Relaxed structures from a DFT study of O at the coincidence interface of Mo(110) with two sheets of graphene

They can include metastable forms and reference structures, such as a clean host or a free molecule. Learned potentials proposed many of the starting structures, and made any amorphous part.

A periodic cell (C88Mo96O), relaxed in r2SCAN+rVV10 with the first 60 atoms held:
185
Lattice="1.8149 10.2666 0 -9.9819 5.1333 0 1.5356 -0.8638 19.158" pbc="T T T"
C -5.473 10.73 13.515
C -4.086 11.024 13.556
C -4.894 8.398 13.664
C -3.52 8.694 13.7
C -5.863 9.403 13.68
C -3.122 10.023 13.72
C -6.438 11.729 13.681
C -6.036 13.057 13.738
C -4.665 13.352 13.743
C -3.699 12.345 13.768
C -5.284 7.086 13.942
C -6.088 4.4 14.004
C 2.191 6.304 14.019
C -2.564 7.698 13.98
C -7.204 9.109 14.049
C -6.99 14.052 14.034
C -4.173 2.376 14.132
C -4.732 4.732 14.127
C -8.411 5.111 14.133
C -7.046 5.419 14.098
C -4.325 6.07 14.054
C -2.96 6.374 14.087
C -6.639 6.76 14.107
C -1.772 10.313 14.091
C 1.794 4.966 14.169
C 1.209 7.289 14.19
C -7.604 7.77 14.231
C -1.184 7.99 14.183
C 1.611 8.627 14.218
C -0.783 9.33 14.216
C 0.599 0.989 14.321
C -1.795 1.696 14.327
C 0.995 2.318 14.279
C -3.769 3.719 14.279
C -2.386 4.034 14.284
C 0.403 4.657 14.289
C -1.989 5.363 14.285
C -0.193 6.996 14.263
C 0.618 9.624 14.3
C -1.373 11.651 14.26
C -0.797 0.695 14.408
C -1.396 3.029 14.396
C 0.005 3.324 14.389
C -0.593 5.658 14.356
Mo -6.158 7.075 16.447
Mo 1.085 1.962 16.542
Mo -7.962 4.524 16.469
Mo -5.227 4.489 16.457
Mo -2.489 4.467 16.54
Mo -3.43 7.044 16.461
Mo 2.043 7.047 16.482
Mo -0.707 7.073 16.534
Mo -7.042 9.609 16.457
Mo -4.327 9.641 16.536
Mo -1.64 9.649 16.503
Mo 1.114 9.608 16.546
Mo -5.235 12.199 16.531
Mo -2.529 12.222 16.48
Mo -1.604 1.899 16.568
Mo 0.206 4.518 16.552
Mo -3.138 2.805 1.739
Mo -0.404 2.798 1.729
Mo -9.481 5.364 1.724
Mo -6.771 5.373 1.717
Mo -4.05 5.376 1.728
Mo -1.312 5.37 1.735
Mo -7.668 7.933 1.712
Mo -4.955 7.942 1.715
Mo -2.221 7.932 1.735
Mo 0.499 7.937 1.725
Mo -8.576 10.501 1.725
Mo -5.859 10.502 1.719
Mo -3.134 10.498 1.733
Mo -0.414 10.503 1.736
Mo -6.765 13.068 1.717
Mo -4.045 13.07 1.724
Mo -7.66 4.086 3.932
Mo -4.944 4.098 3.946
Mo -2.216 4.095 3.942
Mo 0.506 4.088 3.938
Mo -8.574 6.654 3.94
Mo -5.855 6.661 3.94
Mo -3.132 6.663 3.942
Mo -6.76 9.223 3.936
Mo -4.029 9.222 3.943
Mo 1.406 9.224 3.947
Mo -7.671 11.796 3.944
Mo -4.945 11.794 3.934
Mo -2.221 11.792 3.947
Mo -1.311 1.524 3.952
Mo -0.406 6.657 3.956
Mo -1.303 9.218 3.952
Mo 0.537 0.216 6.143
Mo -1.316 5.409 6.146
Mo -4.938 7.947 6.138
Mo -5.847 10.514 6.118
Mo -3.111 10.524 6.137
Mo -6.759 13.075 6.14
Mo -3.136 2.839 6.159
Mo -0.401 2.802 6.173
Mo -6.756 5.378 6.161
Mo -4.04 5.393 6.165
Mo 1.396 5.365 6.157
Mo -7.673 7.926 6.153
Mo -2.212 7.948 6.199
Mo 0.511 7.958 6.208
Mo -0.385 10.51 6.197
Mo -4.025 13.097 6.155
Mo -1.181 1.457 8.253
Mo -7.686 4.101 8.33
Mo -2.208 4.172 8.269
Mo -5.839 6.651 8.323
Mo -6.749 9.197 8.285
Mo -4.046 9.3 8.29
Mo -7.645 11.744 8.3
Mo -4.925 11.824 8.285
Mo -4.995 4.15 8.362
Mo 0.512 4.112 8.354
Mo -0.389 6.627 8.377
Mo -8.581 6.663 8.357
Mo -3.115 6.705 8.37
Mo 1.409 9.178 8.392
Mo -1.342 9.252 8.387
Mo -2.243 11.805 8.365
O -2.5 2.489 9.241
C -6.541 10.282 10.431
C -5.132 10.576 10.406
C -5.946 7.945 10.455
C -4.544 8.234 10.489
C -6.945 8.95 10.528
C -4.141 9.569 10.534
C -7.534 11.288 10.544
C -4.726 11.911 10.527
C -5.733 12.911 10.477
C -7.152 3.981 10.602
C 1.061 5.832 10.559
C -6.349 6.609 10.574
C -8.339 8.633 10.65
C -2.759 9.893 10.644
C -7.135 12.619 10.551
C -5.744 4.269 10.696
C 0.651 4.488 10.743
C -5.352 5.607 10.686
C -7.749 6.314 10.716
C 0.1 6.85 10.684
C -3.574 7.218 10.695
C -2.209 7.533 10.696
C -1.796 8.879 10.723
C -8.144 4.974 10.751
C -1.258 6.505 10.797
C 0.512 8.192 10.792
C 1.878 8.496 10.791
C -3.337 12.215 10.752
C 1.246 2.167 10.863
C -3.974 5.896 10.871
C -0.445 9.209 10.932
C -2.363 11.22 10.92
C -4.769 3.281 10.955
C 2.277 9.816 10.97
C -1.655 5.196 11.124
C -0.686 4.189 11.156
C -3.026 4.903 11.206
C -0.493 0.539 11.283
C -0.1 1.875 11.267
C -0.062 10.508 11.298
C -3.437 3.579 11.353
C -1.041 11.5 11.382
C -2.462 2.572 11.535
C -1.065 2.878 11.455
Mo -6.158 3.219 18.641
Mo -7.046 5.781 18.636
Mo -4.327 5.793 18.63
Mo -5.22 8.355 18.634
Mo -6.136 10.932 18.644
Mo 0.218 0.651 18.704
Mo -3.443 3.214 18.675
Mo -0.695 3.219 18.715
Mo 2.052 3.228 18.666
Mo -1.604 5.786 18.695
Mo 1.139 5.794 18.67
Mo -2.507 8.34 18.666
Mo 0.209 8.348 18.677
Mo 2.927 8.357 18.667
Mo -3.43 10.904 18.658
Mo -0.719 10.905 18.683

A periodic cell (C88Mo96O), relaxed in r2SCAN+rVV10 with the first 60 atoms held:
185
Lattice="1.8149 10.2666 0 -9.9819 5.1333 0 1.5356 -0.8638 19.158" pbc="T T T"
C -5.473 10.73 13.515
C -4.086 11.024 13.556
C -4.894 8.398 13.664
C -3.52 8.694 13.7
C -5.863 9.403 13.68
C -3.122 10.023 13.72
C -6.438 11.729 13.681
C -6.036 13.057 13.738
C -4.665 13.352 13.743
C -3.699 12.345 13.768
C -5.284 7.086 13.942
C -6.088 4.4 14.004
C 2.191 6.304 14.019
C -2.564 7.698 13.98
C -7.204 9.109 14.049
C -6.99 14.052 14.034
C -4.173 2.376 14.132
C -4.732 4.732 14.127
C -8.411 5.111 14.133
C -7.046 5.419 14.098
C -4.325 6.07 14.054
C -2.96 6.374 14.087
C -6.639 6.76 14.107
C -1.772 10.313 14.091
C 1.794 4.966 14.169
C 1.209 7.289 14.19
C -7.604 7.77 14.231
C -1.184 7.99 14.183
C 1.611 8.627 14.218
C -0.783 9.33 14.216
C 0.599 0.989 14.321
C -1.795 1.696 14.327
C 0.995 2.318 14.279
C -3.769 3.719 14.279
C -2.386 4.034 14.284
C 0.403 4.657 14.289
C -1.989 5.363 14.285
C -0.193 6.996 14.263
C 0.618 9.624 14.3
C -1.373 11.651 14.26
C -0.797 0.695 14.408
C -1.396 3.029 14.396
C 0.005 3.324 14.389
C -0.593 5.658 14.356
Mo -6.158 7.075 16.447
Mo 1.085 1.962 16.542
Mo -7.962 4.524 16.469
Mo -5.227 4.489 16.457
Mo -2.489 4.467 16.54
Mo -3.43 7.044 16.461
Mo 2.043 7.047 16.482
Mo -0.707 7.073 16.534
Mo -7.042 9.609 16.457
Mo -4.327 9.641 16.536
Mo -1.64 9.649 16.503
Mo 1.114 9.608 16.546
Mo -5.235 12.199 16.531
Mo -2.529 12.222 16.48
Mo -1.604 1.899 16.568
Mo 0.206 4.518 16.552
Mo -3.145 2.809 1.737
Mo -0.409 2.804 1.727
Mo -9.49 5.368 1.724
Mo -6.777 5.378 1.714
Mo -4.056 5.379 1.722
Mo -1.315 5.374 1.735
Mo -7.677 7.936 1.717
Mo -4.959 7.943 1.721
Mo -2.224 7.934 1.733
Mo 0.494 7.94 1.73
Mo -8.579 10.507 1.721
Mo -5.868 10.504 1.715
Mo -3.139 10.502 1.726
Mo -0.421 10.509 1.736
Mo -6.768 13.072 1.719
Mo -4.055 13.073 1.725
Mo -1.318 1.535 3.943
Mo -7.678 4.094 3.937
Mo -4.957 4.101 3.941
Mo -2.233 4.102 3.943
Mo -8.582 6.661 3.937
Mo -5.862 6.661 3.935
Mo -3.128 6.659 3.948
Mo -6.773 9.231 3.941
Mo -4.043 9.229 3.932
Mo -1.318 9.227 3.946
Mo 1.401 9.229 3.948
Mo -7.679 11.797 3.945
Mo -4.947 11.79 3.928
Mo -2.229 11.8 3.949
Mo 0.492 4.097 3.952
Mo -0.405 6.658 3.952
Mo -0.422 2.852 6.143
Mo -7.692 7.935 6.149
Mo -4.95 7.949 6.122
Mo -2.222 7.951 6.148
Mo -5.862 10.511 6.127
Mo -6.742 13.066 6.132
Mo 0.49 0.244 6.17
Mo -3.138 2.839 6.172
Mo -6.775 5.371 6.151
Mo -4.041 5.387 6.151
Mo -1.32 5.391 6.207
Mo 1.402 5.395 6.189
Mo 0.505 7.95 6.207
Mo -3.124 10.532 6.151
Mo -0.421 10.539 6.162
Mo -4.035 13.09 6.152
Mo -1.317 1.626 8.271
Mo -7.68 4.105 8.322
Mo -4.937 4.093 8.336
Mo -5.863 6.638 8.291
Mo -8.595 6.693 8.344
Mo -3.151 6.729 8.319
Mo -6.752 9.189 8.286
Mo -4.04 9.249 8.291
Mo 1.507 9.177 8.283
Mo -4.956 11.801 8.289
Mo -2.214 4.144 8.383
Mo 0.512 4.085 8.365
Mo -0.432 6.689 8.393
Mo -1.377 9.233 8.357
Mo -7.659 11.772 8.375
Mo -2.286 11.853 8.357
O 0.148 10.212 9.233
C -5.758 7.744 10.445
C -4.352 8.038 10.448
C -4.951 10.371 10.424
C -5.163 5.406 10.499
C -6.163 6.413 10.536
C -8.148 8.427 10.546
C -6.756 8.748 10.527
C -3.947 9.372 10.541
C -6.356 10.077 10.492
C -4.554 11.71 10.538
C -6.972 3.779 10.62
C -5.565 4.069 10.578
C -3.769 5.696 10.587
C -7.559 6.101 10.637
C -3.369 7.029 10.609
C -7.339 11.089 10.649
C -5.556 12.705 10.579
C -4.575 3.068 10.737
C 0.863 4.303 10.678
C 1.268 5.652 10.681
C -8.554 7.085 10.742
C -1.998 7.349 10.749
C -3.15 11.997 10.684
C -6.951 12.419 10.73
C -2.809 4.68 10.818
C -7.96 4.763 10.775
C -1.448 4.99 10.83
C -1.041 6.331 10.803
C -2.561 9.676 10.764
C -0.49 3.969 10.876
C 0.316 6.666 10.888
C -2.175 11.01 10.949
C -3.212 3.359 10.989
C -1.597 8.678 10.968
C 2.078 8.279 11.083
C 2.479 9.604 11.142
C 0.092 1.652 11.166
C -0.879 2.658 11.189
C 0.71 7.971 11.213
C -2.257 2.366 11.281
C -0.286 0.334 11.423
C -0.262 8.961 11.371
C -0.846 11.303 11.365
C 0.135 10.295 11.52
Mo -6.162 3.22 18.642
Mo -7.048 5.784 18.635
Mo -4.331 5.794 18.631
Mo -5.22 8.356 18.634
Mo -6.141 10.934 18.646
Mo 0.213 0.652 18.703
Mo -3.444 3.216 18.673
Mo -0.696 3.222 18.714
Mo 2.049 3.228 18.666
Mo -1.607 5.787 18.695
Mo 1.138 5.797 18.668
Mo -2.511 8.34 18.665
Mo 0.207 8.348 18.676
Mo 2.926 8.36 18.669
Mo -3.433 10.908 18.656
Mo -0.722 10.907 18.682

A periodic cell (C88Mo95O), relaxed in r2SCAN+rVV10 with the first 60 atoms held:
184
Lattice="1.8149 10.2666 0 -9.9819 5.1333 0 1.5356 -0.8638 19.158" pbc="T T T"
C -5.473 10.73 13.515
C -4.086 11.024 13.556
C -4.894 8.398 13.664
C -3.52 8.694 13.7
C -5.863 9.403 13.68
C -3.122 10.023 13.72
C -6.438 11.729 13.681
C -6.036 13.057 13.738
C -4.665 13.352 13.743
C -3.699 12.345 13.768
C -5.284 7.086 13.942
C -6.088 4.4 14.004
C 2.191 6.304 14.019
C -2.564 7.698 13.98
C -7.204 9.109 14.049
C -6.99 14.052 14.034
C -4.173 2.376 14.132
C -4.732 4.732 14.127
C -8.411 5.111 14.133
C -7.046 5.419 14.098
C -4.325 6.07 14.054
C -2.96 6.374 14.087
C -6.639 6.76 14.107
C -1.772 10.313 14.091
C 1.794 4.966 14.169
C 1.209 7.289 14.19
C -7.604 7.77 14.231
C -1.184 7.99 14.183
C 1.611 8.627 14.218
C -0.783 9.33 14.216
C 0.599 0.989 14.321
C -1.795 1.696 14.327
C 0.995 2.318 14.279
C -3.769 3.719 14.279
C -2.386 4.034 14.284
C 0.403 4.657 14.289
C -1.989 5.363 14.285
C -0.193 6.996 14.263
C 0.618 9.624 14.3
C -1.373 11.651 14.26
C -0.797 0.695 14.408
C -1.396 3.029 14.396
C 0.005 3.324 14.389
C -0.593 5.658 14.356
Mo -6.158 7.075 16.447
Mo 1.085 1.962 16.542
Mo -7.962 4.524 16.469
Mo -5.227 4.489 16.457
Mo -2.489 4.467 16.54
Mo -3.43 7.044 16.461
Mo 2.043 7.047 16.482
Mo -0.707 7.073 16.534
Mo -7.042 9.609 16.457
Mo -4.327 9.641 16.536
Mo -1.64 9.649 16.503
Mo 1.114 9.608 16.546
Mo -5.235 12.199 16.531
Mo -2.529 12.222 16.48
Mo -1.604 1.899 16.568
Mo 0.206 4.518 16.552
Mo -0.409 2.793 1.747
Mo -9.497 5.362 1.739
Mo -6.787 5.376 1.739
Mo -4.057 5.363 1.745
Mo -1.316 5.36 1.747
Mo -7.68 7.932 1.733
Mo -4.964 7.931 1.731
Mo -2.233 7.924 1.749
Mo 0.497 7.929 1.748
Mo -8.583 10.498 1.739
Mo -5.875 10.501 1.736
Mo -3.152 10.497 1.748
Mo -0.427 10.495 1.748
Mo -6.774 13.067 1.731
Mo -4.062 13.067 1.743
Mo -3.145 2.793 1.756
Mo -1.322 1.517 3.981
Mo -7.692 4.085 3.967
Mo -4.965 4.081 3.957
Mo -2.226 4.066 3.975
Mo 0.49 4.079 3.991
Mo -5.871 6.648 3.961
Mo -3.14 6.634 3.961
Mo -0.423 6.646 3.964
Mo -8.599 6.653 3.981
Mo -6.767 9.211 3.954
Mo -4.053 9.211 3.951
Mo -1.331 9.206 3.954
Mo 1.393 9.208 3.972
Mo -7.69 11.773 3.978
Mo -4.974 11.789 3.968
Mo -2.244 11.779 3.971
Mo 0.497 0.249 6.202
Mo -3.159 2.806 6.19
Mo -6.764 5.375 6.189
Mo -4.058 5.351 6.181
Mo -1.305 5.376 6.203
Mo 1.398 5.361 6.194
Mo -4.953 7.915 6.166
Mo -2.229 7.92 6.184
Mo 0.493 7.932 6.202
Mo -7.661 7.952 6.188
Mo -5.88 10.501 6.167
Mo -3.145 10.496 6.176
Mo -0.428 10.481 6.175
Mo -6.792 13.093 6.215
Mo -4.055 13.083 6.184
Mo -0.41 2.825 6.289
Mo -8.642 6.772 8.248
Mo -1.484 1.297 8.305
Mo -2.13 4.029 8.254
Mo -3.155 6.55 8.33
Mo -4.086 9.197 8.279
Mo -4.955 11.836 8.287
Mo -4.928 4.07 8.383
Mo -7.686 4.19 8.351
Mo -0.484 6.524 8.399
Mo -5.897 6.687 8.383
Mo -1.359 9.09 8.355
Mo -6.738 9.255 8.366
Mo -2.251 11.734 8.396
Mo -7.655 11.82 8.351
O -0.302 2.95 8.481
Mo 1.395 9.273 8.451
C -1.706 6.757 10.517
C 1.031 7.387 10.518
C -4.078 7.465 10.492
C -1.308 8.115 10.527
C -3.673 8.812 10.531
C -2.28 9.118 10.545
C -4.653 9.799 10.522
C -4.231 11.142 10.507
C -6.609 11.825 10.496
C -5.219 12.13 10.525
C -4.821 13.479 10.492
C -3.093 6.465 10.61
C -5.465 7.164 10.645
C 0.067 8.443 10.557
C -6.047 9.49 10.586
C -7.039 10.483 10.564
C -7.583 12.832 10.56
C -7.192 14.189 10.631
C -5.249 3.506 10.664
C -7.622 4.213 10.661
C -4.859 4.831 10.685
C -3.474 5.124 10.71
C -5.857 5.841 10.699
C 0.619 6.051 10.675
C -6.462 8.165 10.695
C -1.852 10.456 10.67
C -2.845 11.449 10.66
C -4.258 2.506 10.803
C 1.59 5.045 10.831
C -7.237 5.546 10.79
C -0.744 5.749 10.758
C 0.469 9.747 10.893
C -2.504 4.13 10.989
C -7.812 7.871 11.032
C 1.835 10.043 10.982
C -0.505 10.751 11.017
C -2.913 2.807 11.117
C 1.204 3.751 11.131
C -1.136 4.439 11.06
C -8.206 6.543 11.056
C 0.411 1.095 11.216
C -1.937 1.8 11.245
C -0.561 2.109 11.348
C -0.166 3.445 11.276
Mo -7.051 5.776 18.643
Mo -4.335 5.788 18.641
Mo -5.226 8.351 18.643
Mo 0.21 0.648 18.711
Mo -6.165 3.213 18.651
Mo -3.449 3.211 18.685
Mo -0.699 3.216 18.723
Mo 2.046 3.222 18.675
Mo -1.61 5.781 18.699
Mo 1.134 5.791 18.677
Mo -2.515 8.335 18.672
Mo 0.204 8.344 18.687
Mo 2.922 8.354 18.674
Mo -6.144 10.928 18.656
Mo -3.436 10.899 18.662
Mo -0.725 10.903 18.689

A slab (C88Mo96O), relaxed in r2SCAN+rVV10 with the first 60 atoms held:
185
Lattice="1.8149 10.2666 0 -9.9819 5.1333 0 0 0 30.06" pbc="T T F"
C -5.473 10.73 9.573
C -4.086 11.024 9.614
C -4.894 8.398 9.722
C -5.863 9.403 9.737
C -6.438 11.729 9.739
C -3.52 8.694 9.757
C -3.122 10.023 9.778
C -3.699 12.345 9.825
C -6.036 13.057 9.795
C -4.665 13.352 9.801
C -5.284 7.086 10
C -2.564 7.698 10.038
C -6.088 4.4 10.061
C -4.325 6.07 10.112
C -2.96 6.374 10.145
C -7.204 9.109 10.107
C -1.772 10.313 10.148
C -7.791 11.437 10.077
C -6.99 14.052 10.092
C -4.173 2.376 10.19
C -4.732 4.732 10.185
C -8.411 5.111 10.191
C -7.046 5.419 10.156
C -6.639 6.76 10.165
C 1.209 7.289 10.248
C -1.184 7.99 10.241
C -8.188 10.099 10.226
C -3.769 3.719 10.337
C -2.386 4.034 10.342
C 0.403 4.657 10.347
C -1.989 5.363 10.343
C -0.193 6.996 10.321
C -8.987 7.451 10.337
C -7.604 7.77 10.289
C -0.783 9.33 10.274
C -1.373 11.651 10.318
C -8.371 13.76 10.276
C -1.795 1.696 10.385
C 0.005 3.324 10.447
C -0.593 5.658 10.414
C -9.383 6.122 10.379
C 0.618 9.624 10.358
C -0.797 0.695 10.466
C -1.396 3.029 10.454
Mo -7.962 4.524 12.526
Mo -5.227 4.489 12.514
Mo -3.43 7.044 12.519
Mo -6.158 7.075 12.505
Mo -7.042 9.609 12.515
Mo -7.939 12.18 12.54
Mo -2.529 12.222 12.537
Mo -1.604 1.899 12.626
Mo -2.489 4.467 12.597
Mo 0.206 4.518 12.61
Mo -8.897 7.095 12.6
Mo -0.707 7.073 12.592
Mo -4.327 9.641 12.594
Mo -1.64 9.649 12.56
Mo 1.114 9.608 12.603
Mo -5.235 12.199 12.588
C -4.318 9.735 6.5
C -5.298 10.742 6.483
C -4.895 12.073 6.544
C -4.72 8.406 6.589
C -1.966 9.037 6.642
C -2.943 10.043 6.565
C -6.673 10.434 6.553
C -7.651 11.441 6.615
C -3.522 12.377 6.65
C -7.248 12.771 6.635
C -5.874 13.077 6.626
C 0.961 6.001 6.737
C -0.018 7.008 6.747
C -3.742 7.403 6.691
C -2.368 7.708 6.689
C -6.093 8.102 6.682
C 0.384 8.337 6.736
C -7.073 9.108 6.675
C -0.595 9.344 6.738
C -2.542 11.371 6.662
C -8.225 13.775 6.745
C -4.939 3.434 6.797
C -7.289 4.135 6.761
C -5.917 4.441 6.81
C -5.515 5.771 6.834
C -4.142 6.078 6.822
C -1.391 6.703 6.789
C -6.492 6.778 6.816
C -8.44 8.804 6.843
C -0.195 10.669 6.847
C -1.176 11.675 6.837
C -0.637 0.706 6.937
C -3.569 3.741 6.916
C 0.561 4.676 6.858
C -8.265 5.14 6.862
C -3.166 5.072 6.912
C -1.792 5.378 6.907
C -7.863 6.47 6.899
C -8.841 7.477 6.946
C -7.824 15.101 6.858
C -0.234 2.036 7.002
C -2.59 2.735 6.953
C -1.215 3.042 7.013
C -0.811 4.372 6.962
Mo -6.165 3.214 14.708
Mo -3.446 3.212 14.74
Mo -7.05 5.778 14.701
Mo -4.334 5.788 14.697
Mo -2.514 8.336 14.731
Mo 0.205 8.345 14.741
Mo -7.936 8.354 14.733
Mo -5.223 8.353 14.701
Mo -8.847 10.923 14.733
Mo -6.144 10.928 14.714
Mo -3.433 10.903 14.722
Mo -0.723 10.903 14.747
Mo -7.06 13.488 14.733
Mo -0.699 3.215 14.781
Mo -9.771 5.779 14.769
Mo -1.61 5.783 14.761
Mo -5.236 12.199 16.948
Mo -1.615 1.933 16.973
Mo -7.956 4.494 16.96
Mo -5.244 4.504 16.955
Mo -2.527 4.502 16.962
Mo 0.213 4.496 16.972
Mo -8.858 7.06 16.965
Mo -6.143 7.061 16.953
Mo -3.429 7.069 16.952
Mo -0.7 7.058 16.963
Mo -7.048 9.631 16.961
Mo -4.337 9.632 16.952
Mo -1.613 9.63 16.965
Mo 1.108 9.633 16.971
Mo -7.958 12.199 16.967
Mo -2.526 12.2 16.962
Mo -6.151 3.214 19.191
Mo -3.426 3.215 19.188
Mo -0.697 3.213 19.196
Mo -9.776 5.781 19.192
Mo -7.055 5.783 19.197
Mo -4.337 5.782 19.187
Mo -1.609 5.783 19.189
Mo -7.955 8.346 19.192
Mo -5.234 8.341 19.187
Mo -2.519 8.348 19.184
Mo 0.209 8.354 19.197
Mo -8.869 10.917 19.191
Mo -6.151 10.91 19.193
Mo -3.429 10.916 19.188
Mo -0.709 10.918 19.193
Mo -7.048 13.478 19.186
Mo -1.603 1.928 21.439
Mo -7.967 4.494 21.435
Mo -5.235 4.492 21.413
Mo -2.521 4.503 21.407
Mo 0.215 4.494 21.437
Mo -8.863 7.062 21.444
Mo -6.144 7.068 21.434
Mo -3.421 7.066 21.422
Mo -0.705 7.069 21.421
Mo -7.042 9.624 21.409
Mo -4.331 9.628 21.418
Mo -1.605 9.635 21.423
Mo 1.12 9.622 21.413
Mo -7.964 12.193 21.431
Mo -5.24 12.192 21.424
Mo -2.52 12.201 21.419
Mo -6.951 5.707 23.541
Mo -2.499 8.357 23.548
Mo -8.861 10.926 23.528
Mo -6.141 10.867 23.55
Mo -0.701 10.911 23.53
Mo -6.148 3.187 23.568
Mo -3.428 3.215 23.554
Mo -0.777 3.27 23.588
Mo -9.751 5.782 23.636
Mo -4.306 5.773 23.561
Mo -1.606 5.79 23.559
Mo -7.963 8.32 23.635
Mo -5.264 8.343 23.559
Mo 0.218 8.376 23.553
Mo -3.437 10.904 23.553
Mo -7.054 13.492 23.554
O -9.39 7.43 24.764

A slab (C88Mo96O), relaxed in r2SCAN+rVV10 with the first 60 atoms held:
185
Lattice="1.8149 10.2666 0 -9.9819 5.1333 0 0 0 30.06" pbc="T T F"
C -5.473 10.73 9.573
C -4.086 11.024 9.614
C -4.894 8.398 9.722
C -5.863 9.403 9.737
C -6.438 11.729 9.739
C -3.52 8.694 9.757
C -3.122 10.023 9.778
C -3.699 12.345 9.825
C -6.036 13.057 9.795
C -4.665 13.352 9.801
C -5.284 7.086 10
C -2.564 7.698 10.038
C -6.088 4.4 10.061
C -4.325 6.07 10.112
C -2.96 6.374 10.145
C -7.204 9.109 10.107
C -1.772 10.313 10.148
C -7.791 11.437 10.077
C -6.99 14.052 10.092
C -4.173 2.376 10.19
C -4.732 4.732 10.185
C -8.411 5.111 10.191
C -7.046 5.419 10.156
C -6.639 6.76 10.165
C 1.209 7.289 10.248
C -1.184 7.99 10.241
C -8.188 10.099 10.226
C -3.769 3.719 10.337
C -2.386 4.034 10.342
C 0.403 4.657 10.347
C -1.989 5.363 10.343
C -0.193 6.996 10.321
C -8.987 7.451 10.337
C -7.604 7.77 10.289
C -0.783 9.33 10.274
C -1.373 11.651 10.318
C -8.371 13.76 10.276
C -1.795 1.696 10.385
C 0.005 3.324 10.447
C -0.593 5.658 10.414
C -9.383 6.122 10.379
C 0.618 9.624 10.358
C -0.797 0.695 10.466
C -1.396 3.029 10.454
Mo -7.962 4.524 12.526
Mo -5.227 4.489 12.514
Mo -3.43 7.044 12.519
Mo -6.158 7.075 12.505
Mo -7.042 9.609 12.515
Mo -7.939 12.18 12.54
Mo -2.529 12.222 12.537
Mo -1.604 1.899 12.626
Mo -2.489 4.467 12.597
Mo 0.206 4.518 12.61
Mo -8.897 7.095 12.6
Mo -0.707 7.073 12.592
Mo -4.327 9.641 12.594
Mo -1.64 9.649 12.56
Mo 1.114 9.608 12.603
Mo -5.235 12.199 12.588
C -4.695 9.845 6.492
C -4.291 11.176 6.493
C -5.272 12.183 6.531
C -3.716 8.839 6.557
C -2.342 9.147 6.599
C -6.07 9.538 6.569
C -7.049 10.545 6.595
C -1.94 10.476 6.639
C -2.918 11.483 6.598
C -6.647 11.875 6.555
C -4.335 2.54 6.739
C -5.314 3.546 6.744
C -5.489 7.208 6.738
C 0.986 7.441 6.704
C -4.117 7.513 6.674
C -1.365 8.141 6.689
C -6.469 8.214 6.714
C 0.008 8.448 6.72
C -7.623 12.881 6.651
C -4.871 13.508 6.656
C -7.222 14.207 6.744
C -7.663 4.245 6.756
C -4.913 4.873 6.83
C -5.89 5.881 6.823
C 0.585 6.113 6.769
C -3.14 6.51 6.783
C -1.766 6.814 6.773
C 0.409 9.775 6.783
C 1.782 10.078 6.844
C -8.417 10.24 6.752
C -0.571 10.781 6.785
C -1.986 1.84 6.907
C -2.966 2.845 6.887
C -2.564 4.175 6.937
C -3.541 5.182 6.87
C -7.262 5.572 6.85
C -0.788 5.809 6.854
C -9.613 6.272 6.944
C -8.239 6.579 6.917
C -7.837 7.909 6.86
C -8.816 8.915 6.884
C -0.612 2.145 6.983
C -0.208 3.476 6.979
C -1.189 4.482 6.952
Mo -6.165 3.214 14.707
Mo -3.446 3.212 14.74
Mo -7.05 5.778 14.7
Mo -4.334 5.788 14.698
Mo -2.515 8.336 14.731
Mo 0.204 8.344 14.741
Mo -7.936 8.355 14.733
Mo -5.223 8.353 14.702
Mo -8.848 10.923 14.733
Mo -6.144 10.928 14.714
Mo -3.433 10.903 14.722
Mo -0.723 10.903 14.747
Mo -7.06 13.488 14.733
Mo -0.7 3.215 14.781
Mo -9.771 5.779 14.769
Mo -1.61 5.782 14.761
Mo -5.236 12.199 16.949
Mo -1.615 1.932 16.973
Mo -7.956 4.494 16.96
Mo -5.244 4.504 16.955
Mo -2.527 4.502 16.962
Mo 0.213 4.496 16.972
Mo -8.858 7.06 16.965
Mo -6.143 7.061 16.953
Mo -3.429 7.069 16.952
Mo -0.7 7.058 16.964
Mo -7.048 9.631 16.961
Mo -4.337 9.632 16.952
Mo -1.613 9.63 16.965
Mo 1.108 9.633 16.971
Mo -7.958 12.199 16.967
Mo -2.526 12.2 16.962
Mo -6.151 3.214 19.191
Mo -3.426 3.215 19.188
Mo -0.697 3.213 19.196
Mo -9.776 5.781 19.192
Mo -7.055 5.783 19.197
Mo -4.337 5.782 19.187
Mo -1.609 5.783 19.189
Mo -7.955 8.346 19.192
Mo -5.234 8.341 19.187
Mo -2.519 8.347 19.184
Mo 0.209 8.354 19.198
Mo -8.869 10.917 19.191
Mo -6.151 10.91 19.193
Mo -3.429 10.916 19.188
Mo -0.709 10.918 19.193
Mo -7.048 13.478 19.186
Mo -1.603 1.928 21.439
Mo -7.967 4.494 21.435
Mo -5.236 4.492 21.413
Mo -2.521 4.503 21.407
Mo 0.215 4.494 21.437
Mo -8.863 7.062 21.444
Mo -6.144 7.068 21.435
Mo -3.421 7.066 21.422
Mo -0.705 7.069 21.421
Mo -7.042 9.624 21.409
Mo -4.33 9.627 21.419
Mo -1.605 9.635 21.423
Mo 1.12 9.622 21.413
Mo -7.963 12.193 21.431
Mo -5.24 12.192 21.424
Mo -2.52 12.201 21.419
Mo -6.951 5.707 23.541
Mo -2.499 8.357 23.548
Mo -8.861 10.926 23.528
Mo -6.141 10.867 23.55
Mo -0.701 10.911 23.53
Mo -6.148 3.187 23.568
Mo -3.428 3.215 23.554
Mo -0.777 3.27 23.588
Mo -9.751 5.782 23.636
Mo -4.306 5.773 23.561
Mo -1.606 5.79 23.559
Mo -7.963 8.32 23.635
Mo -5.264 8.343 23.559
Mo 0.218 8.376 23.553
Mo -3.437 10.904 23.554
Mo -7.054 13.492 23.554
O -9.39 7.429 24.764
